Relaxed structures from a DFT study of a Ga vacancy near the interface of Si3N4 on the polar faces of Al0.25Ga0.75N

They can include metastable forms and reference structures, such as a clean host or a free molecule. Learned potentials proposed many of the starting structures, and made any amorphous part.

A periodic cell (Al40Ga109H42N292Si100, charge +3), relaxed in HSE06:
583
Lattice="11.0371 11.4701 0 -11.9201 11.4701 0 -0.3003 -0.2072 23.7841" pbc="T T T"
H -4.201 10.307 0.017
H 7.298 10.319 0.029
N 0.037 6.624 0.535
N -1.724 12.67 0.469
N 9.755 12.666 0.481
N -0.405 18.1 0.54
N -2.304 4.399 0.681
N -2.748 15.876 0.675
N 0.749 3.515 0.84
N 2.12 8.892 0.839
N -0.92 9.674 0.819
N -7.175 11.075 0.767
N 4.308 11.073 0.769
N -4.931 13.446 0.806
N 6.554 13.444 0.823
N -8.089 14.182 0.83
N 3.392 14.18 0.83
N 0.311 14.989 0.831
N -5.833 16.495 0.763
N 5.651 16.49 0.765
N 1.685 20.368 0.84
N -3.174 7.363 0.918
N -6.233 8.037 0.909
N 5.243 8.038 0.92
N -3.612 18.842 0.946
N -1.36 21.145 0.851
N 3.095 5.798 0.977
N -4.012 10.415 1.002
N 7.471 10.418 1.019
N -10.287 11.886 0.968
N 1.194 11.88 0.958
N 2.664 17.268 0.972
Ga -3.177 13.957 1.228
Ga 8.309 13.961 1.247
Ga -1.34 7.85 1.325
Al -2.231 10.962 1.305
Al 9.249 10.974 1.321
Al -0.039 13.142 1.344
Ga 1.356 18.518 1.349
Ga -1.775 19.321 1.341
Al 0.4 1.676 1.361
Ga -0.527 4.866 1.394
Ga -3.642 5.564 1.44
Al 4.759 6.262 1.448
Ga 1.78 7.044 1.368
Al 0.833 10.181 1.41
Ga -5.384 11.737 1.417
Ga 6.092 11.739 1.427
Ga -8.555 12.361 1.429
Ga 2.921 12.359 1.424
Ga -6.238 14.655 1.388
Ga 5.246 14.658 1.393
Ga 2.138 15.554 1.448
Ga -0.969 16.33 1.376
Ga -4.093 17.031 1.429
Al 4.331 17.734 1.446
Al 0.404 21.658 1.417
Ga 2.573 4.084 1.456
Ga -4.488 8.624 1.537
Ga 6.978 8.635 1.544
Ga -7.57 9.327 1.485
Ga 3.891 9.327 1.485
N -2.255 10.929 3.227
N -3.131 13.976 3.247
N 0.345 1.741 3.287
N -0.518 4.832 3.312
N -1.378 7.83 3.289
N 0.853 10.066 3.321
N 9.223 10.93 3.253
N -0.088 13.216 3.266
N 8.355 13.966 3.273
N -0.958 16.299 3.302
N -1.82 19.303 3.35
N 0.425 21.538 3.33
N 2.567 4.039 3.407
N -3.648 5.532 3.367
N -6.643 6.32 3.371
N 4.821 6.321 3.375
N 1.724 7.102 3.369
N -4.526 8.603 3.447
N -7.575 9.314 3.412
N 3.887 9.315 3.416
N -5.395 11.665 3.368
N 6.086 11.661 3.387
N -8.426 12.415 3.379
N 3.05 12.417 3.377
N -6.266 14.78 3.354
N 5.22 14.781 3.358
N 2.134 15.513 3.401
N -4.103 17.002 3.368
N 1.303 18.575 3.363
N 6.937 8.612 3.47
Al 3.028 5.816 3.903
Ga -0.939 9.635 3.918
Ga -10.228 11.916 3.915
Ga 1.241 11.903 3.895
Ga -1.827 12.697 3.927
Ga -4.928 13.47 3.911
Ga 6.556 13.478 3.922
Ga 0.369 14.968 3.948
Ga -2.721 15.735 3.931
Al 2.617 17.285 3.896
Ga -0.436 18.039 3.929
Ga -3.632 18.79 3.93
Ga -1.357 21.148 3.902
Ga 0.796 3.508 3.966
Ga -2.275 4.273 3.953
Ga -0.041 6.595 3.987
Ga -3.147 7.329 3.969
Al -6.256 8.072 4.005
Al 5.19 8.069 4.002
Al 2.124 8.842 3.985
Ga -4.026 10.424 3.958
Ga 7.454 10.436 3.979
Ga -7.134 11.135 4.031
Ga 4.335 11.134 4.024
Ga 9.655 12.699 3.971
Ga -8.025 14.211 3.983
Ga 3.464 14.214 3.978
Al -5.851 16.508 3.961
Al 5.654 16.515 3.966
Al 1.712 20.32 3.988
N 2.986 5.826 5.842
N 2.567 17.296 5.835
N 0.765 3.516 5.928
N -2.226 4.266 5.911
N -0.039 6.537 5.941
N -3.14 7.34 5.908
N -6.277 8.116 5.887
N 5.171 8.116 5.889
N -9.296 8.831 5.88
N 2.148 8.838 5.889
N -0.952 9.638 5.873
N -4.058 10.444 5.915
N -10.23 11.919 5.881
N 1.246 11.919 5.878
N -1.828 12.687 5.886
N -4.935 13.418 5.893
N 6.547 13.415 5.906
N -8.035 14.205 5.929
N 3.454 14.209 5.926
N 0.334 15.003 5.913
N -2.672 15.761 5.895
N -5.827 16.5 5.853
N 5.673 16.496 5.855
N -0.457 18.005 5.95
N -3.606 18.814 5.941
N -1.367 21.104 5.91
N 7.436 10.443 5.964
N -7.113 11.119 5.987
N 4.361 11.118 5.982
N 9.65 12.633 5.959
Ga -1.799 19.309 6.121
Ga 2.558 4.033 6.513
Al -0.498 4.78 6.524
Ga -3.598 5.54 6.49
Ga -6.687 6.309 6.491
Ga 4.749 6.3 6.498
Al 1.708 7.079 6.479
Ga -1.367 7.859 6.524
Ga -4.492 8.63 6.492
Ga 6.93 8.647 6.471
Al -7.569 9.352 6.523
Al 3.864 9.361 6.506
Ga 0.817 10.135 6.532
Ga -2.273 10.902 6.532
Al -5.374 11.668 6.522
Al 6.088 11.684 6.519
Ga 2.998 12.427 6.547
Ga -0.062 13.188 6.534
Ga -3.167 13.944 6.498
Ga 8.319 13.942 6.523
Ga -6.265 14.702 6.515
Ga 5.227 14.72 6.524
Ga 2.134 15.51 6.502
Al -0.943 16.236 6.493
Ga -4.067 16.982 6.459
Al 1.323 18.565 6.459
Ga 0.393 1.71 6.569
Ga -10.594 10.137 6.606
Ga 9.229 10.851 6.595
Ga -8.476 12.417 6.57
N -0.486 4.764 8.424
N -3.64 5.529 8.429
N 1.715 7.083 8.374
N -4.508 8.612 8.439
N 6.854 8.639 8.428
N -7.512 9.304 8.416
N 3.873 9.337 8.4
N -5.379 11.678 8.432
N 6.052 11.695 8.429
N -3.169 13.974 8.447
N -0.942 16.249 8.4
N -4.123 16.985 8.406
N 1.344 18.566 8.36
N -2.717 2.446 8.475
N 2.599 3.993 8.481
N -6.62 6.3 8.459
N 4.809 6.3 8.469
N -1.369 7.897 8.468
N -10.511 10.196 8.476
N 0.825 10.185 8.508
N -2.273 10.91 8.487
N -8.491 12.475 8.541
N 2.954 12.475 8.515
N -0.041 13.16 8.512
N -6.299 14.73 8.478
N 5.187 14.745 8.489
N 2.167 15.478 8.476
N 0.412 1.666 8.553
N 9.205 10.79 8.691
Ga -2.274 4.29 9.027
Al -5.352 5.017 9.049
Ga -0.048 6.585 9.022
Ga -3.153 7.342 9.009
Al -6.221 8.076 9.013
Al 5.106 8.082 9.019
Ga -7.168 11.122 9.047
Ga -2.735 15.757 9.035
Al -5.877 16.453 9.046
Ga 0.841 3.494 9.14
Ga 2.988 5.797 9.088
Ga 2.107 8.848 9.105
Ga -9.321 8.912 9.09
Ga -4.052 10.396 9.077
Ga 7.262 10.407 9.125
Ga 4.249 11.136 9.062
Al -10.205 11.854 9.146
Ga -1.847 12.692 9.103
Ga -4.947 13.452 9.086
Ga 6.526 13.472 9.101
Al -8.034 14.217 9.092
Al 3.454 14.219 9.097
Ga 0.429 14.923 9.13
Ga 2.663 17.262 9.085
Ga -0.186 17.826 9.078
Ga -4.011 18.723 9.075
Ga -1.363 1.241 9.168
Ga -0.934 9.682 9.185
Al 1.253 11.909 9.158
N -2.14 21.174 9.371
N -1.995 21.205 10.612
N -2.289 4.321 10.949
N -5.349 4.991 10.945
N -0.022 6.627 10.946
N -3.124 7.372 10.917
N -6.223 8.056 10.902
N 5.166 8.079 10.901
N -2.733 15.795 10.947
N -5.81 16.466 10.937
N -0.461 18.141 10.897
N -3.644 18.827 10.88
N 2.947 5.834 11.035
N -4.049 10.41 11.044
N -7.211 11.042 11.006
N 4.195 11.049 11.002
N -1.865 12.77 11.044
N 3.444 14.238 10.997
N -8.018 14.253 10.996
N 2.52 17.323 11.028
N -1.432 1.332 11.091
N 0.814 3.476 11.143
N -9.246 8.814 11.093
N 2.147 8.8 11.07
N 7.28 10.427 11.056
N -10.249 11.898 11.114
N 1.207 11.923 11.076
N 6.575 13.45 11.071
N -4.886 13.456 11.059
N 0.369 14.98 11.117
N -0.934 9.75 11.205
Ga -0.515 4.86 11.537
Ga -0.967 16.317 11.543
Ga -1.878 19.338 11.462
Al -2.727 2.626 11.591
Ga -3.617 5.627 11.59
Ga -6.678 6.265 11.565
Ga 4.751 6.261 11.565
Ga -1.376 7.891 11.604
Ga -4.463 8.589 11.565
Ga 6.901 8.606 11.579
Al -7.457 9.239 11.587
Al 3.878 9.263 11.609
Ga -5.444 11.638 11.6
Ga 5.903 11.679 11.615
Al -0.109 13.176 11.646
Al -3.141 14.045 11.58
Ga -6.254 14.693 11.642
Ga 5.206 14.706 11.641
Ga -4.094 17.053 11.605
Al 0.345 1.706 11.693
Al 1.652 7.067 11.68
Ga 2.973 12.447 11.713
Ga -8.397 12.486 11.689
Al 1.26 18.569 11.687
Ga 2.59 4.061 11.797
Ga -2.35 11.024 11.756
Ga 8.893 11.18 11.755
Ga 2.164 15.533 11.788
Ga 0.918 10.113 11.872
Ga -10.055 10.252 12.031
H -0.216 13.001 13.223
H 0.235 1.471 13.259
H -8.288 12.561 13.273
H 3.188 12.598 13.285
N -2.556 2.963 13.39
N 5.021 6.099 13.45
N -4.485 8.283 13.45
N 6.959 8.287 13.432
N -5.819 11.514 13.432
N 5.617 11.528 13.446
N -2.972 14.445 13.378
N -1.118 16.721 13.436
N -1.926 19.365 13.362
N -0.684 5.196 13.46
N -3.402 5.778 13.502
N -6.462 6.108 13.457
N 1.388 7.154 13.549
N -1.481 7.814 13.494
N 4.047 8.687 13.549
N -3.813 17.281 13.482
N 0.951 18.675 13.533
N -7.388 8.684 13.55
N 2.95 4.283 13.663
N -6.345 14.611 13.734
N 5.12 14.619 13.739
N 2.506 15.774 13.653
N 1.564 9.836 13.81
N -2.89 11.49 13.799
N 8.55 11.481 13.781
H -0.022 4.532 13.888
Si -2.328 4.58 13.945
H -7.18 9.617 13.943
H 4.251 9.617 13.947
N -9.807 9.861 13.876
H -5.375 14.867 13.947
H 6.093 14.874 13.944
Si -2.759 16.062 13.934
H -0.449 16.068 13.888
Si -3.072 7.42 14.016
Si 5.472 7.612 14.047
Si -3.521 18.934 13.971
Si -0.215 6.84 14.123
Si -5.963 7.61 14.05
Si -0.663 18.372 14.078
Si -7.372 16.124 14.226
Si 4.106 16.134 14.225
H 0.458 2.649 14.319
Si 2.369 8.349 14.32
H 9.302 10.988 14.313
H 0.006 14.147 14.288
Si 1.998 19.8 14.34
H -2.149 11 14.354
Si -4.509 11.203 14.492
Si 6.926 11.217 14.496
Si -6.28 12.837 14.484
Si 5.155 12.854 14.492
Si -3.062 13.213 14.563
Si 8.388 13.229 14.584
N 0.559 3.393 15.016
N 0.106 14.901 14.977
Si 2.177 3.914 15.136
Si 0.895 10.616 15.109
Si 1.73 15.396 15.121
Si -10.551 10.626 15.151
N -4.634 12.875 15.153
N 6.819 12.875 15.161
N -10.375 12.292 15.387
N 1.08 12.291 15.374
N -0.808 10.663 15.529
N -1.223 22.127 15.519
N -2.276 4.314 15.607
N -2.707 15.815 15.591
N 5.69 7.667 15.749
N -3.006 7.866 15.716
N -8.536 14.23 15.708
N 2.923 14.23 15.7
N -3.442 19.38 15.668
N -1.372 1.842 15.753
N -5.775 7.661 15.758
N -4.882 10.191 15.787
N 6.573 10.195 15.78
N -7.244 11.961 15.775
N 4.211 11.966 15.785
N -1.806 13.33 15.756
N -0.842 18.307 15.825
N -0.387 6.79 15.87
N -7.215 16.323 15.95
Si -0.857 3.465 16.035
N -8.651 8.044 16.012
N 2.807 8.055 16.003
Si -1.295 14.949 16.018
N 4.249 16.323 15.951
Si -0.089 0.819 16.134
Si -0.538 12.287 16.14
Si 2.571 12.671 16.147
H -2.445 5.096 16.226
Si -8.876 12.673 16.154
H -2.868 16.595 16.212
N 1.497 16.752 16.238
N 1.946 5.263 16.255
Si -4.431 8.603 16.297
Si 7.033 8.611 16.282
Si 4.371 7.942 16.748
N 1.283 10.032 16.742
Si -2.123 19.084 16.735
Si -1.669 7.587 16.756
Si -7.084 7.936 16.76
N -10.187 10.017 16.76
Si -6.196 10.879 16.786
Si 5.258 10.882 16.789
Si 4.08 14.833 16.85
H -5.488 13.552 16.943
H 5.975 13.561 16.944
Si -7.378 14.834 16.852
Si 0.491 5.756 17.013
Si 0.04 17.252 16.985
Si 3.437 5.409 17.061
Si -0.369 10.206 17.15
Si 2.984 16.884 17.059
Si -0.805 21.68 17.155
Si 2.503 9.17 17.448
N -7.229 9.586 17.374
N 4.237 9.586 17.375
N -0.407 4.219 17.473
Si -8.955 9.166 17.464
N -0.85 15.712 17.453
N -6.225 13.847 17.586
N 5.236 13.851 17.587
H -4.665 6.057 17.698
H -5.113 17.53 17.685
N -1.177 8.921 17.791
N -9.322 12.843 17.791
N 2.133 12.85 17.786
N -1.632 20.403 17.782
N -0.143 0.326 17.851
N -2.074 6.434 17.946
N -0.588 11.793 17.857
N -2.525 17.92 17.916
N 4.054 6.717 17.951
N -4.397 8.781 18.008
N 7.086 8.783 17.994
N -5.075 11.604 18.036
N 6.395 11.605 18.03
N 3.61 18.186 17.957
N 3.498 4.021 18.063
N 3.035 15.494 18.057
H -9.873 12.103 18.198
H 1.581 12.11 18.192
N 0.604 6.754 18.442
N 0.155 18.246 18.417
H -3.186 13.634 18.562
H 8.281 13.629 18.58
Si -3.991 17.476 18.638
Si -3.546 6 18.655
Si -4.109 10.373 18.737
Si 7.366 10.377 18.729
Si -9.239 14.215 18.803
Si 2.224 14.216 18.801
Si -1.416 3.9 18.912
Si -1.853 15.376 18.9
N -1.824 2.22 18.974
Si -6.018 12.763 19.017
Si 5.452 12.764 19.015
N -2.258 13.696 18.968
N -3.122 4.437 19.205
Si -0.909 6.521 19.234
N -9.363 8.852 19.187
N 2.106 8.854 19.182
N -3.559 15.917 19.192
Si -1.357 18.002 19.209
Si -1.113 0.696 19.275
N 8.976 10.687 19.347
Si -1.555 12.165 19.274
N -2.5 10.683 19.352
Si -1.37 9.305 19.492
Si -1.818 20.781 19.487
Si -4.975 8.132 19.573
Si 6.5 8.136 19.561
Si 4.273 6.289 19.674
Si 3.831 17.759 19.679
N 1.31 3.039 19.83
Si 1.602 7.273 19.79
N -6.937 11.411 19.811
N 4.536 11.412 19.809
N 0.855 14.512 19.83
Si 1.155 18.745 19.78
N -0.542 4.986 19.937
N -0.984 16.472 19.92
N -8.09 13.768 19.973
N 3.378 13.771 19.971
N -6.495 16.386 20.031
N 4.977 16.384 20.031
N 2.565 5.871 20.127
N -3.981 6.867 20.103
N -6.583 7.934 20.121
N 4.895 7.937 20.115
N 2.113 17.342 20.119
N -4.423 18.341 20.089
N -1.583 7.782 20.172
N -4.837 9.76 20.173
N 6.643 9.761 20.165
N -5.513 13.967 20.227
N 5.956 13.963 20.228
N -2.032 19.254 20.159
Si -4.374 4.064 20.298
Si -4.813 15.541 20.29
N -0.026 9.897 20.441
Si -9.758 10.071 20.425
Si 1.717 10.071 20.423
N -9.779 11.797 20.355
N 1.696 11.798 20.355
N -0.467 21.368 20.429
Si 1.13 4.666 20.473
Si 0.684 16.142 20.467
Si 4.782 9.746 20.649
Si -7.018 14.845 20.615
Si 4.452 14.845 20.614
Si -6.692 9.746 20.654
Si -8.145 12.207 20.653
Si 3.328 12.209 20.651
Si 1.132 1.606 20.906
Si 0.686 13.076 20.905
H -0.823 22.183 20.944
N -0.486 0.939 20.996
H -0.384 10.707 20.96
N -0.932 12.413 20.996
Si -2.787 7.378 21.323
Si -3.234 18.849 21.314
H -0.3 19.7 21.343
N 0.694 7.365 21.402
H 0.148 8.224 21.353
N 0.246 18.841 21.394
N -8.338 9.894 21.519
N 3.14 9.894 21.516
Si -4.215 10.094 21.77
Si 7.261 10.092 21.767
N -4.133 4.325 22.037
N 7.935 11.744 22.021
N -3.547 11.75 22.015
N -4.574 15.805 22.032
N 0.775 4.828 22.187
N -1.936 6.029 22.215
N -3.279 8.745 22.181
N 8.195 8.74 22.183
N 0.326 16.306 22.181
N -2.38 17.506 22.213
N -5.946 10.152 22.256
N 5.532 10.152 22.253
H -4.355 12.303 22.315
H 7.127 12.3 22.318
N -7.851 12.415 22.331
N 3.626 12.414 22.33
N -7.413 15.117 22.269
N 4.064 15.117 22.269
Si -1.666 1.254 22.373
N 1.667 2.296 22.398
N -1.371 3.031 22.386
H -6.016 6.142 22.401
H 5.457 6.147 22.4
Si -2.111 12.726 22.368
N 1.225 13.771 22.395
N -1.814 14.508 22.381
Si -0.17 6.236 22.492
Si -0.617 17.714 22.483
Si -2.522 4.403 22.689
Si -2.965 15.878 22.681
Si -7.426 10.831 22.801
Si 4.052 10.83 22.799
Si -6.161 16.225 22.787
Si 5.321 16.22 22.793
Si 0.368 3.347 22.897
Si -8.5 13.884 22.892
Si 2.98 13.884 22.892
Si -0.075 14.821 22.889
H 1.887 8.67 23.603
H -1.272 9.446 23.581
H 1.455 20.157 23.603
H -1.717 20.913 23.612
H -3.529 7.315 23.692
H -6.501 7.879 23.674
H 4.978 7.882 23.685
H -3.956 18.806 23.719
